Simulation summary

Crystal	Space group	Method	Result
Sc2Ni9Al	No. 123	r²SCAN	resistivity times mean free path along worst axis 19.9 ×10⁻¹⁶ Ω m²; spin polarisation of current -2 %
Ca5Ge4	No. 12	r²SCAN	resistivity times mean free path along worst axis 152 ×10⁻¹⁶ Ω m²